Simulation summary

| Compound | Symmetry | System | measured | Theory | Theoretical bandgap [eV] |
|---|---|---|---|---|---|
| tetragonal AgIn2PSe2 | No. 119 | ε_biax = +1% in the (001) plane | - | DFT-r2SCAN | 0.31 |
| tetragonal ordered Ca0.8Sr0.2O | No. 87 | - | - | TPSS | 3.63 |
| Sr2IrRuFe2Sn4 | C222 | - | - | DFT-r2SCAN | 0.00 |
| SnSi3 | R-3m | -3% biaxial strain in the (0001) plane | - | SCAN+rVV10 | 0.00 |
| orthorhombic Cd2MgSTe2 | No. 44 | - | - | evGW0@r2SCAN | 2.00 |
| BeHgCdTe3 | Imm2 | - | - | BLYP | 0.27 |
| monoclinic CdBe3S2Te2 | No. 6 | - | - | DFT-r2SCAN | 1.82 |
| orthorhombic InAl2GaP4 | No. 25 | - | - | DFT-r2SCAN | 1.84 |
| monoclinic Mg2Hg4Se5S | No. 8 | under biaxial strain of +1.5% in the (100) plane, other dimensions fixed | - | AM05 | 0.23 |
| tetragonal V2Se | No. 129 | cell parameters taken from V2Te | - | vdW-DF3-opt1 | 0.00 |
| rhombohedral MgHg3S2Te2 | No. 160 | ε_biax = +2% in the (0001) plane | - | B3PW91 | 0.35 |
| orthorhombic Ti3NiPd2Ge3 | No. 38 | - | - | DFT-HSE06 | 0.00 |
| cassiterite (SnO2) | - | - | band gap = 3.5 eV (n-type electrode) | HSEsol | 2.67 |
| orthorhombic TaWMo2N4 | No. 25 | - | - | DFT-r2SCAN | 0.00 |
| L12 TiRh3 | - | [001] axis strained uniaxially by -1.5% | unstrained TiRh3 (Pm-3m): band gap = 0 eV (a metal, no gap) | DFT-HSE06 | 0.00 |
| orthorhombic SnHfO4 | No. 31 | - | - | DFT-HSE06 | 4.11 |